crystal & space group & theory & states at the Fermi level per eV per atom of its element (Ba 5d) & states at the Fermi level per eV per atom of its element (Au 5d) & states at the Fermi level per eV per atom of its element (Ga 4s) & states at the Fermi level per eV per atom of its element (Ga 4p) & states at the Fermi level per eV per atom of its element (Ge 4s) & states at the Fermi level per eV per atom of its element (Ge 4p) \\
\hline
tetragonal Ba2AuGa4Ge3 & P-4m2 & r2SCAN & 0.38 & 0.082 & 0.11 & 0.28 & 0.068 & 0.23 \\